DFT results

r2SCAN+rVV10 run on Cr2Pd3Pt5 (space group Pm), without spin polarization finished: volume per atom = 14.2 Å³/atom
r²SCAN run on Fe2Co3Ga (space group P-3m1), biaxially strained by +3% in the (0001) plane finished: magnetic moment per atom = 1.67 μB/atom
GGA-PBEsol run on Mg6CuGa (space group Amm2), +1.5% [100]/[010] shear strain finished: calculated band gap = 0.00 eV
HISS run on Co3CuSn4 (space group P3m1) finished: mean density of states in a window of roughly ±0.2 eV centred on EF = 0.354 states/eV per atom, spin polarization ratio near the Fermi energy = -10.82 %, largest local magnetic moment (spin contribution) = 2.423 μ_B